Calculated properties

Crystal & Space group & Case & Functional & Solution energy of Sc on the Ta site [eV] & E_sol(Sc_Ta) at the solubility limit [eV] & Volume change per Sc atom substituting for Ta [Å3] & Solute–vacancy binding energy of Sc substituting for Ta [eV] \\
\hline
TaGe2 & P6222 & dilute Sc solute & r2SCAN & -1.53 & 0.55 & 4.2 & -0.03 \\